Simulation summary

formula & case & theory & remark & Hf 4f7/2 binding energy (referenced to the vacuum level of the adsorbate-free surface, calibrated to one measured line) [eV] \\
\hline
clean monoclinic HfO₂(1̄11) slab & surface Hf atom (bonded to 6 O, and to O of the adsorbate; 1.3 Å below the adsorbate-free surface's top heavy atom) beside intact adsorbed EtCOOH, at a coverage of 0.76/nm² & PBEsol ΔSCF on r2SCAN+rVV10 geometries & its lab check passed, but had no case like this; its calibration, in a metal, may not carry over; at best metastable, as a reacted form is lower; a bond of the surface opens; less sure for a transition metal in a compound & 21.32 \\